{"compound": "AlH(CH3)Cl on the Al-terminated (10-11) surface of Ni2Al3", "method": "detailed balance with unit sticking on optB88-vdW//rev-vdW-DF2", "remark": "the same calculation in rev-vdW-DF2 missed its lab check on binding energies", "log₁₀ of the desorption rate coefficient in s⁻¹ at 200 °C": -6.7, "log₁₀ of the desorption rate coefficient in s⁻¹ at 300 °C": -2.5, "log₁₀ of the desorption rate coefficient in s⁻¹ at 400 °C": 0.4}
{"compound": "adsorbed cyclo[C(CH2CH3)CH2CH2CH2CH] on the Al-terminated NiAl(100) surface", "method": "detailed balance with unit sticking on rev-vdW-DF2", "remark": "this method missed its lab check on binding energies", "log₁₀ of the desorption rate coefficient in s⁻¹ at 200 °C": 0.0, "log₁₀ of the desorption rate coefficient in s⁻¹ at 300 °C": 3.2, "log₁₀ of the desorption rate coefficient in s⁻¹ at 400 °C": 5.4}
{"compound": "AlCl on Al-terminated ZrAl3(110) with the ZrAl₃-type (D0₂₃) structure", "method": "detailed balance with unit sticking on optB88-vdW//rev-vdW-DF2", "remark": "the same calculation in rev-vdW-DF2 missed its lab check on binding energies; some starts fell apart, so it may be short-lived", "log₁₀ of the desorption rate coefficient in s⁻¹ at 200 °C": -2.5, "log₁₀ of the desorption rate coefficient in s⁻¹ at 300 °C": 0.6, "log₁₀ of the desorption rate coefficient in s⁻¹ at 400 °C": 2.8}
{"compound": "SiH3F(ads) on HfSi(210) (Si-term., b < c < a)", "method": "detailed balance with unit sticking on optB88-vdW//rev-vdW-DF2", "remark": "the same calculation in rev-vdW-DF2 missed its lab check on binding energies", "log₁₀ of the desorption rate coefficient in s⁻¹ at 200 °C": 3.0, "log₁₀ of the desorption rate coefficient in s⁻¹ at 300 °C": 5.4, "log₁₀ of the desorption rate coefficient in s⁻¹ at 400 °C": 7.0}
{"compound": "Pt(111) with adsorbed AlF3", "method": "detailed balance with unit sticking on RPBE//rev-vdW-DF2", "remark": "the same calculation in rev-vdW-DF2 missed its lab check on binding energies", "log₁₀ of the desorption rate coefficient in s⁻¹ at 200 °C": 12.7, "log₁₀ of the desorption rate coefficient in s⁻¹ at 300 °C": 13.2, "log₁₀ of the desorption rate coefficient in s⁻¹ at 400 °C": 13.4}